Simulation summary

According to HSE06@PBE, β-quartz SiO2 (+2% (0001) biaxial strain) has a calculated bandgap of 7.3 eV. As measured, unstrained SiO2 (amorphous, fused silica) has a band gap of 9.0 eV (298 K).
According to DFT (PBE), InB2AlN4 in P3m1 has an elastic stiffness c13 of 102.5 GPa, an elastic stiffness c33 of 594.8 GPa and an elastic stiffness c44 of 72.31 GPa.